Computed values

We ran PBEsol ΔSCF on HSE06 geometries on an Al atom (bonded to 3 O at 1.73 to 1.88 Å and 1 Al at 2.81 Å; 1.5 Å from the defect's centre; 3.4 Å into the amorphous Al2O3 from the interface) at an O vacancy (charge 0; 4.3 Å into the amorphous Al2O3 from the interface) in a stack of Al2O3/Si(001) (remark: atoms' shifts narrowly missed their lab check; one small model of the interface; the frozen core made Al's shifts 12% off in test molecules) and found that its Al 2p core-level shift (CLS) referenced to the same atom in the defect-free cell is -0.61 eV, its Al 2p initial-state shift referenced to the same atom without the defect is -0.02 eV and its core-hole screening contribution to the Al 2p shift with respect to the same atom in the absence of the defect is -0.59 eV.
When a pair made of aluminum on the yttrium site and an yttrium vacancy (AlY–VY) in bixbyite yttrium oxide (charge -3, on the Y site with 6 O at 2.28 Å and the Y site with 6 O at 2.25 to 2.33 Å, atom: Al with 4 O at 1.77 to 1.87 Å, part of the defect) is calculated with r2SCAN ΔSCF (remark: such values missed their lab check, which had only other elements), the ΔEB(Al 2p) relative to Al_Y (q = 0) is -1.14 eV, the Al 2p BE shift due to initial-state effects, relative to the Al-on-Y defect at q = 0 is -1.17 eV and the final-state contribution to the Al 2p core-level shift relative to Al on the Y site in charge state 0 is 0.03 eV.
When carbon on the oxygen site (CO) in alpha-alumina (charge +4, atom: Al with 5 O at 1.73 to 2.26 Å and 1 C at 2.16 Å, 2.1 Å from the defect) is calculated with PBEsol ΔSCF on r2SCAN geometries (remark: such values missed their lab check, which had only other elements; metastable, as the same atoms form a lower defect), the Al 2p core-level shift relative to the perfect crystal is 1.96 eV.
When a pair made of yttrium on the aluminum site and a nitrogen self-interstitial (Y_Al–N_i) in w-aluminum nitride (charge +3, atom: Al with 6 N at 1.82 to 2.33 Å and 1 Al at 2.63 Å, 2.3 Å from the defect) is calculated with HSE06 ΔSCF on r2SCAN geometries (remark: such values missed their lab check, which had only other elements; an unsure alignment), the Al 2p core-level shift relative to the perfect crystal is 2.04 eV.